LAK on r2SCAN geometries predicts that an O atom (bonded to 3 Ga; 3.00 Å from the defect) at an O vacancy holding two H (charge +2; as one H on metal and a hydroxyl; the missing O was bonded to 3 Ga; nearest metals Ga at 1.9 Å, Ga at 2.2 Å, Ga at 2.3 Å, In at 3.5 Å and Ga at 3.7 Å) in amorphous In-Ga oxide (In:Ga = 1:5) (remark: such values missed their lab check; a learned potential made the glass) has a ¹⁷O quadrupolar coupling constant C_Q of 6.00 MHz.
r2SCAN meta-GGA gives an O atom (bonded to 1 In and 2 Ga at 1.83 to 2.16 Å) in amorphous In-Ga oxide (In:Ga = 1:2) (defect-free, quenched sample 5) (remark: such values missed their lab check; a learned potential made the glass) a ¹⁷O quadrupolar coupling constant C_Q of 4.76 MHz and an EFG asymmetry parameter η of 0.63.
r2SCAN meta-GGA predicts that an O atom (bonded to 2 In and 2 Zn; 3.95 Å from the defect) at an O vacancy holding one H (charge -1; as H on metal; the missing O was bonded to 3 In and 1 Zn; nearest metals In at 1.8 Å, In at 2.3 Å, Zn at 2.7 Å, In at 3.7 Å and In at 3.8 Å) in amorphous In-Zn-O with In:Zn = 2:1 (remark: such values missed their lab check; a learned potential made the glass; it may ionize in a larger cell; metals trap two of the electrons, and in HSE06 such forms are almost never as stable as charge +1; the sign means little, as η is near 1) has a ¹⁷O quadrupolar coupling constant C_Q of -0.83 MHz and an EFG asymmetry parameter η of 1.
HSE06 on r2SCAN geometries predicts that an O atom (bonded to 1 In and 3 Zn; 3.54 Å from the defect) at interstitial H (charge -1; as a hydroxyl; nearest metals In at 2.5 Å, In at 2.6 Å, In at 2.8 Å, In at 2.9 Å and In at 3.3 Å) in amorphous In-Zn-O with In:Zn = 1:2 (remark: such values missed their lab check; a learned potential made the glass; metals trap two of the electrons, and in HSE06 such forms are almost never as stable as charge +1; includes a lasting rearrangement of the glass) has a ¹⁷O quadrupolar coupling constant C_Q of -2.58 MHz.
LAK on r2SCAN geometries predicts that an O atom (bonded to 1 In and 3 Zn; 3.74 Å from the defect) at an O vacancy with one H 3.7 Å away (charge -1; as H on metal; the missing O was bonded to 1 In, 1 Ga and 2 Zn; the metals nearest to the vacant site are Zn at 1.6 Å, In at 2.0 Å, In at 2.2 Å, Zn at 2.3 Å and Ga at 3.0 Å) in non-crystalline In–Ga–Zn oxide with [In]:[Ga]:[Zn] = 4:2:3 (remark: such values missed their lab check; a learned potential made the glass; it may ionize in a larger cell; metals trap two of the electrons, and in HSE06 such forms are almost never as stable as charge +1) has a ¹⁷O quadrupolar coupling constant C_Q of -3.13 MHz.
LAK on r2SCAN geometries predicts that an O atom (bonded to 2 Ga and 1 Zn; 3.42 Å from the defect) at an O vacancy (charge +2; the missing O was bonded to 2 Ga and 1 Zn; nearest metals Ga at 3.0 Å, Zn at 3.0 Å, Ga at 3.0 Å, Ga at 3.0 Å and Ga at 3.7 Å) in amorphous Ga-Zn oxide (Ga:Zn = 1:1) (remark: such values missed their lab check; a learned potential made the glass; includes a lasting rearrangement of the glass) has a ¹⁷O quadrupolar coupling constant C_Q of 6.18 MHz.
HSE06 on r2SCAN geometries predicts that an O atom (bonded to 3 In; 3.52 Å from the defect) at an O vacancy holding two H (charge +2; as one H on metal and a hydroxyl; the missing O was bonded to 3 In; nearest metals In at 2.0 Å, In at 2.1 Å, In at 2.3 Å, Zn at 3.4 Å and In at 3.6 Å) in amorphous In-Zn oxide (In:Zn = 5:1) (remark: such values missed their lab check; a learned potential made the glass) has a ¹⁷O quadrupolar coupling constant C_Q of 3.96 MHz.
r2SCAN meta-GGA predicts that an O atom (bonded to 3 Ga; 3.88 Å from the defect) at an O vacancy holding two H (charge +2; as one H on metal and a hydroxyl; the missing O was bonded to 2 Ga and 1 Zn; nearest metals Ga at 1.8 Å, Ga at 1.9 Å, Zn at 2.6 Å, Ga at 2.9 Å and Ga at 3.7 Å) in non-crystalline In–Ga–Zn oxide with [In]:[Ga]:[Zn] = 1:4:1 (remark: such values missed their lab check; a learned potential made the glass) has a ¹⁷O quadrupolar coupling constant C_Q of 6.05 MHz and an EFG asymmetry parameter η of 0.21.